Relaxed structures from a DFT study of Sr on Zr's site next to a vacancy of O in ZrO2 (P21/c)

They can include metastable forms and reference structures, such as a clean host or a free molecule. Learned potentials proposed many of the starting structures, and made any amorphous part.

A periodic cell (O95SrZr47), relaxed in r2SCAN:
143
Lattice="-4.2817 -10.4501 -5.2588 4.2817 -10.4501 5.2588 -11.1779 5.2251 5.2588" pbc="T T T"
Zr -3.369 -10.231 -3.744
O -4.973 -9.118 -2.725
O -4.493 -11.782 -2.48
O -4.482 -6.601 -2.525
O -7.736 -9.492 -1.908
O -2.661 -14.839 -1.782
O -2.627 -9.572 -1.823
O -2.674 -4.43 -1.797
Zr -6.049 -10.672 -1.529
Zr -6.047 -5.469 -1.544
Zr -3.843 -13.278 -1.108
Zr -8.971 -8.05 -1.107
Zr -3.811 -8.066 -1.096
O -2.049 -17.559 -0.943
O -7.262 -12.158 -0.804
O -2.116 -12.201 -0.83
O -12.387 -6.968 -0.832
O -7.242 -6.956 -0.81
O -2.072 -6.978 -0.781
O -5.406 -14.417 -0.106
O -0.25 -14.391 -0.137
O -10.537 -9.18 -0.118
O -5.364 -9.19 -0.099
O -0.262 -9.199 -0.128
O -10.514 -3.956 -0.112
O -5.436 -3.99 -0.111
O -0.241 -3.979 -0.109
O -0.069 -19.476 0.031
O -4.914 -11.727 0.132
O -10.056 -6.491 0.108
O -4.909 -6.517 0.103
O -3.085 -13.927 0.834
O -8.195 -8.736 0.789
O -3.015 -8.736 0.829
O -13.246 -3.533 0.812
O -8.219 -3.468 0.838
O -3.112 -3.535 0.863
Zr -1.288 -18.111 1.084
Zr -1.352 -12.883 1.085
Zr -6.504 -12.841 1.107
Zr -11.64 -7.629 1.081
Zr -6.488 -7.624 1.1
Zr -1.325 -7.598 1.101
Zr -11.613 -2.395 1.115
Zr -6.493 -2.39 1.112
Zr -1.361 -2.403 1.088
Zr 0.848 -10.344 1.334
Zr 0.912 -15.455 1.521
Zr -9.402 -10.24 1.527
Zr -4.232 -10.239 1.533
Zr -9.4 -5.014 1.532
Zr -4.294 -5.02 1.52
Zr 0.91 -4.982 1.517
Zr -4.254 0.208 1.522
Zr -4.258 -15.438 1.558
O -2.565 -16.62 1.769
O -7.667 -11.328 1.828
O -2.463 -11.295 1.809
O -12.809 -6.103 1.803
O -7.664 -6.091 1.803
O -2.548 -6.119 1.813
O -7.675 -0.852 1.807
O -2.549 -0.908 1.837
O -0.699 -14.361 2.488
O -5.821 -14.314 2.529
O -10.98 -9.107 2.509
O -5.796 -9.109 2.519
O -10.958 -3.882 2.527
O -5.849 -3.874 2.521
O -0.687 -3.876 2.52
O -5.831 1.347 2.524
O -5.348 -17.017 2.743
O -0.152 -11.803 2.712
O -0.32 -9.143 2.656
O -10.487 -6.582 2.718
O -5.35 -6.581 2.738
O -0.244 -6.537 2.739
O -5.352 -1.33 2.741
O -5.323 -11.784 2.756
O -10.484 -11.73 2.761
O -10.491 -1.346 2.765
O -3.492 -14.808 3.44
O -8.63 -9.571 3.425
O -3.442 -9.555 3.444
O -8.627 -14.79 3.45
O -8.676 -4.382 3.494
O -3.536 -4.354 3.451
O -8.677 0.888 3.458
Zr -6.927 -15.886 3.742
Zr -12.074 -10.658 3.719
Zr -6.897 -10.658 3.739
Zr -1.741 -10.683 3.741
Zr -12.099 -5.464 3.679
Zr -6.923 -5.448 3.739
Zr -1.827 -5.4 3.714
Zr -12.079 -0.214 3.735
Zr -6.954 -0.203 3.728
Zr -9.819 -8.078 4.128
Zr -9.898 2.463 4.148
Zr -9.784 -13.258 4.162
Zr -4.68 -13.275 4.166
Zr 0.464 -13.324 4.174
Zr -4.686 -8.05 4.155
Zr -9.835 -2.827 4.17
Zr -4.708 -2.822 4.168
Zr 0.347 -7.88 4.25
O -2.933 -12.191 4.43
O -8.091 -6.996 4.405
O -2.942 -6.968 4.449
O -8.111 -1.761 4.428
O 2.139 -12.368 4.489
O -8.083 -12.153 4.462
O -6.259 -9.172 5.149
O -6.279 -3.952 5.141
O -1.133 -9.156 5.182
O -10.983 -6.529 5.283
O -5.778 -6.48 5.34
O -10.976 -11.672 5.373
O -5.751 -11.708 5.38
O -0.629 -11.715 5.365
O -0.631 -6.49 5.382
O -10.931 -1.28 5.388
O -5.79 -1.262 5.371
O -10.897 3.91 5.465
O 1.362 -8.958 5.776
O -9.098 -8.719 6.067
O -3.959 -8.694 6.091
O -3.933 -3.483 6.062
O -9.089 1.749 6.087
O -9.12 -3.475 6.18
Zr -7.361 -7.585 6.371
Zr -2.262 -7.617 6.397
Zr -7.356 -2.376 6.373
Zr -5.142 -10.217 6.807
Zr -5.154 -5.002 6.804
O -8.647 -6.087 6.913
O -8.529 -0.83 7.047
O -8.546 -11.341 7.082
O -3.377 -6.063 7.065
O -6.587 -3.745 7.74
O -6.742 -9.114 7.78
O -6.168 -6.601 7.919
Sr -7.98 -5.245 9.062

A periodic cell (O95SrZr47, charge -1, net moment 1 μB), relaxed in r2SCAN:
143
Lattice="-4.2817 -10.4501 -5.2588 4.2817 -10.4501 5.2588 -11.1779 5.2251 5.2588" pbc="T T T"
Zr -3.37 -10.231 -3.737
O -4.977 -9.117 -2.716
O -4.492 -11.786 -2.478
O -4.484 -6.594 -2.524
O -7.766 -9.538 -1.861
O -2.652 -14.825 -1.793
O -2.63 -9.579 -1.815
O -2.68 -4.432 -1.79
Zr -6.051 -10.673 -1.526
Zr -6.051 -5.459 -1.542
Zr -3.834 -13.28 -1.106
Zr -8.971 -8.055 -1.108
Zr -3.82 -8.066 -1.101
O -2.044 -17.53 -0.92
O -7.251 -12.181 -0.817
O -2.109 -12.194 -0.827
O -12.383 -6.968 -0.832
O -7.237 -6.968 -0.823
O -2.081 -6.984 -0.812
O -5.403 -14.417 -0.112
O -0.255 -14.39 -0.129
O -10.539 -9.181 -0.123
O -5.39 -9.191 -0.1
O -0.256 -9.186 -0.137
O -10.518 -3.958 -0.117
O -5.436 -3.987 -0.105
O -0.24 -3.979 -0.108
O -0.08 -19.476 0.039
O -4.92 -11.726 0.131
O -10.055 -6.491 0.111
O -4.911 -6.512 0.105
O -3.082 -13.928 0.827
O -8.213 -8.714 0.808
O -3.055 -8.722 0.823
O -13.25 -3.53 0.815
O -8.225 -3.466 0.84
O -3.118 -3.521 0.879
Zr -1.302 -18.096 1.087
Zr -1.344 -12.864 1.091
Zr -6.503 -12.845 1.106
Zr -11.643 -7.623 1.087
Zr -6.491 -7.621 1.1
Zr -1.339 -7.607 1.097
Zr -11.613 -2.391 1.113
Zr -6.493 -2.392 1.114
Zr -1.353 -2.406 1.089
Zr 0.853 -10.272 1.416
Zr -4.254 -15.454 1.534
Zr 0.907 -15.451 1.523
Zr -9.406 -10.234 1.531
Zr -4.249 -10.237 1.531
Zr -9.402 -5.01 1.531
Zr -4.284 -5.022 1.529
Zr 0.91 -4.988 1.515
Zr -4.249 0.212 1.516
O -2.541 -16.576 1.777
O -7.667 -11.317 1.815
O -2.503 -11.312 1.806
O -12.804 -6.099 1.81
O -7.659 -6.078 1.793
O -2.537 -6.11 1.813
O -7.675 -0.851 1.804
O -2.533 -0.886 1.818
O -5.821 -14.321 2.519
O -0.696 -14.348 2.497
O -10.979 -9.095 2.512
O -5.819 -9.106 2.518
O -0.596 -9.09 2.537
O -10.958 -3.878 2.523
O -5.843 -3.878 2.524
O -0.683 -3.882 2.518
O -5.826 1.349 2.506
O -5.338 -17.021 2.741
O -0.185 -11.795 2.731
O -10.484 -6.571 2.731
O -5.35 -6.583 2.736
O -0.211 -6.544 2.733
O -5.355 -1.339 2.745
O -5.339 -11.79 2.754
O -10.485 -11.729 2.762
O -10.49 -1.342 2.759
O -3.502 -14.814 3.447
O -8.646 -9.581 3.439
O -8.625 -14.798 3.454
O -3.488 -9.579 3.45
O -8.67 -4.377 3.487
O -3.528 -4.373 3.467
O -8.672 0.892 3.452
Zr -6.922 -15.891 3.734
Zr -12.078 -10.664 3.728
Zr -6.906 -10.656 3.74
Zr -1.763 -10.683 3.731
Zr -12.087 -5.458 3.703
Zr -6.924 -5.448 3.738
Zr -1.794 -5.425 3.723
Zr -12.083 -0.216 3.733
Zr -6.949 -0.205 3.724
Zr -9.828 -8.066 4.142
Zr 0.392 -7.999 4.143
Zr -9.896 2.461 4.148
Zr -9.793 -13.262 4.167
Zr -4.683 -13.28 4.16
Zr 0.46 -13.313 4.18
Zr -4.691 -8.053 4.158
Zr -9.838 -2.825 4.166
Zr -4.7 -2.834 4.165
O -2.943 -12.2 4.434
O -8.079 -7.012 4.385
O -2.941 -6.978 4.435
O -8.105 -1.753 4.424
O 2.154 -12.39 4.484
O -8.08 -12.166 4.452
O -1.113 -9.179 5.143
O -6.278 -3.954 5.14
O -6.257 -9.175 5.151
O -10.975 -6.514 5.322
O -5.777 -6.478 5.338
O -10.954 -11.668 5.372
O -5.755 -11.706 5.378
O -0.637 -11.722 5.375
O -0.616 -6.504 5.37
O -10.937 -1.275 5.378
O -5.785 -1.261 5.374
O -10.884 3.903 5.475
O 1.309 -8.852 5.904
O -9.1 -8.717 6.071
O -3.943 -8.695 6.082
O -3.935 -3.48 6.069
O -9.083 1.745 6.082
O -9.124 -3.444 6.157
Zr -7.37 -7.573 6.373
Zr -2.226 -7.609 6.37
Zr -7.349 -2.371 6.373
Zr -5.138 -10.207 6.803
Zr -5.148 -5.008 6.805
O -8.627 -6.086 6.887
O -8.524 -0.829 7.047
O -8.54 -11.33 7.07
O -3.363 -6.068 7.055
O -6.576 -3.743 7.736
O -6.741 -9.111 7.783
O -6.147 -6.605 7.917
Sr -7.982 -5.25 9.046

A periodic cell (O95SrZr47, charge -2), relaxed in r2SCAN:
143
Lattice="-4.2817 -10.4501 -5.2588 4.2817 -10.4501 5.2588 -11.1779 5.2251 5.2588" pbc="T T T"
Zr -3.369 -10.231 -3.762
O -4.95 -9.102 -2.763
O -4.481 -11.793 -2.515
O -4.464 -6.574 -2.506
O -2.621 -9.555 -1.852
O -2.652 -14.83 -1.783
O -7.795 -9.556 -1.809
O -2.635 -4.366 -1.801
Zr -6.07 -10.657 -1.538
Zr -6.046 -5.444 -1.524
Zr -3.823 -13.291 -1.097
Zr -3.816 -8.06 -1.111
Zr -9.02 -7.993 -1.107
O -2.081 -17.428 -0.83
O -7.228 -12.198 -0.839
O -2.097 -12.184 -0.824
O -12.415 -7.198 -0.783
O -7.228 -6.967 -0.824
O -2.081 -6.976 -0.828
O -0.235 -19.625 -0.129
O -5.405 -14.405 -0.12
O -0.254 -14.391 -0.121
O -10.542 -9.209 -0.105
O -5.386 -9.182 -0.124
O -0.251 -9.19 -0.104
O -5.361 -3.958 -0.118
O -0.28 -3.988 -0.103
O -10.386 -3.803 0.047
O -4.909 -11.711 0.117
O -4.902 -6.493 0.115
O -10 -6.557 0.228
O -13.303 -3.568 0.698
O -3.063 -13.928 0.814
O -8.206 -8.712 0.825
O -3.064 -8.708 0.813
O -8.093 -3.532 0.818
O -3.072 -3.462 0.841
Zr -1.332 -18.048 1.097
Zr -6.473 -12.822 1.116
Zr -1.346 -12.845 1.104
Zr -11.656 -7.638 1.09
Zr -6.492 -7.621 1.093
Zr -1.336 -7.622 1.099
Zr -11.614 -2.413 1.088
Zr -6.456 -2.39 1.111
Zr -1.336 -2.39 1.111
Zr -4.272 -15.463 1.549
Zr 0.896 -15.454 1.523
Zr -9.398 -10.223 1.518
Zr -4.254 -10.231 1.535
Zr 0.906 -10.236 1.534
Zr -9.392 -5.008 1.528
Zr -4.246 -5.009 1.529
Zr 0.877 -5.025 1.536
Zr -4.261 0.25 1.541
O -2.492 -16.523 1.803
O -7.647 -11.28 1.787
O -2.515 -11.312 1.811
O -12.827 -6.098 1.798
O -7.646 -6.099 1.819
O -2.503 -6.076 1.788
O -7.663 -0.878 1.805
O -2.52 -0.85 1.802
O -0.669 -14.322 2.515
O -5.695 -14.196 2.478
O -10.984 -9.114 2.517
O -5.825 -9.088 2.515
O -0.674 -9.107 2.518
O -11.002 -3.894 2.547
O -5.801 -3.877 2.52
O -0.686 -3.881 2.525
O -5.868 1.337 2.527
O -5.258 -17.062 2.661
O -10.502 -11.784 2.731
O -5.326 -6.565 2.738
O -0.198 -6.586 2.736
O -10.51 -1.371 2.734
O -0.193 -11.793 2.753
O -5.329 -11.73 2.764
O -10.519 -6.564 2.783
O -5.334 -1.342 2.754
O -3.499 -9.585 3.447
O -8.654 -4.356 3.449
O -3.468 -14.8 3.458
O -8.672 -9.598 3.466
O 1.654 -9.591 3.454
O -3.509 -4.374 3.478
O -8.706 0.786 3.471
Zr -12.079 -10.668 3.734
Zr -6.925 -10.67 3.734
Zr -1.757 -10.655 3.739
Zr -6.923 -5.455 3.724
Zr -1.769 -5.451 3.738
Zr -12.077 -5.446 3.731
Zr -12.077 -0.229 3.716
Zr -6.928 -0.218 3.73
Sr -7.11 -15.709 3.792
Zr -9.855 -13.324 4.078
Zr -4.643 -13.266 4.17
Zr 0.478 -13.276 4.158
Zr -9.855 -8.054 4.154
Zr -4.683 -8.055 4.155
Zr 0.466 -8.061 4.16
Zr -9.85 -2.843 4.156
Zr -4.683 -2.827 4.162
Zr -9.847 2.363 4.178
O -8.053 -12.301 4.345
O -2.924 -12.173 4.448
O 2.213 -12.198 4.435
O -8.138 -6.96 4.434
O -2.923 -7.017 4.379
O -8.113 -1.757 4.432
O -6.281 -9.174 5.135
O -6.283 -3.947 5.116
O -1.105 -9.179 5.151
O -5.825 -6.52 5.334
O -0.625 -6.477 5.339
O -10.966 -11.685 5.389
O -5.785 -11.67 5.373
O -0.601 -11.705 5.377
O -10.948 -6.493 5.388
O -10.937 -1.284 5.364
O -5.781 -1.272 5.369
O -10.943 3.943 5.377
O -9.108 -8.701 6.082
O -3.947 -8.716 6.077
O 1.215 -8.694 6.078
O -9.105 -3.484 6.076
O -3.963 -3.431 6.13
O -9.147 1.712 6.149
Zr -7.368 -2.382 6.349
Zr -7.36 -7.631 6.352
Zr -2.219 -7.566 6.377
Zr -5.15 -4.996 6.734
Zr -5.119 -10.228 6.783
O -3.454 -6.085 6.885
O -8.559 -11.332 7.036
O -8.546 -6.094 7.061
O -8.557 -0.88 7.075
O -6.741 -3.855 7.747
O -6.72 -9.137 7.757
O -6.241 -6.609 7.986
Zr -7.764 -5.452 8.98
